- Rb2NaHgF6 (I4/m), (100) face, d_slab = 6.1 Å: HSE06 (remark: doubtful: it includes the strain energy of another functional's geometry) surface energy 0.28 J/m2
- Mn2Ge (P63/mmc), (10-10) surface, 3.6 Å film: SevenNet-0 (machine-learned potential) surface energy 1.47 J/m2
- LiBeAs (P63mc), (11-20) face, d_slab = 3.8 Å: PBEsol surface energy 0.84 J/m2
- NbFeGe (Pnma), (100) face, d_slab = 12.5 Å: HSE06 (remark: doubtful: it includes the strain energy of another functional's geometry) surface energy 2.78 J/m2
- Y2GeSb (Cmcm), (001) face, d_slab = 8.2 Å: r2SCAN surface energy 1.05 J/m2
- MnSbS2Cl (Pnma), (010) surface, 3.8 Å film: PBEsol (remark: not the ground state) surface energy 0.26 J/m2
- Pd2Au3CuSn6 (C2/m), (110) face, d_slab = 12.3 Å: PET-OMat-S (machine-learned potential) surface energy 0.66 J/m2
- MnFe2Pt2Ni (P4/mmm), (110) face, d_slab = 7.6 Å: vdW-DF2 (remark: not the ground state; doubtful: it includes the strain energy of another functional's geometry) surface energy 1.37 J/m2
- Hf2NiGe2 (C2/m), (010) face, d_slab = 7.8 Å: MACE-MPA-0 (machine-learned potential) surface energy 1.89 J/m2
- Ag2Al (P21/m), (010) face, d_slab = 7.5 Å: HISS (remark: doubtful: it includes the strain energy of another functional's geometry) surface energy 1.01 J/m2
- Pb3Sn2Se4Te (R3m), (11-20) face, d_slab = 8.6 Å: r2SCAN+rVV10 (remark: doubtful: it includes the strain energy of another functional's geometry) surface energy 0.37 J/m2
- Ba2Mg6In (C2/m), (100) surface, 10.6 Å film: PBEsol surface energy 0.53 J/m2
- TiMnGaC (P63mc), (10-10) face, d_slab = 10.2 Å: r2SCAN (remark: doubtful: the cell isn't fully relaxed) surface energy 2.31 J/m2
- TiMo2 (P-3m1), (10-10) face, d_slab = 7.6 Å: HSE03 (remark: doubtful: it includes the strain energy of another functional's geometry) surface energy 2.95 J/m2
- SrO3 (Aea2), (010) surface, 12.9 Å film: optB88-vdW (remark: doubtful: it includes the strain energy of another functional's geometry) surface energy 0.72 J/m2
- BaSrPtSi (R3m), (11-20) face, d_slab = 6.4 Å: PBEsol surface energy 0.68 J/m2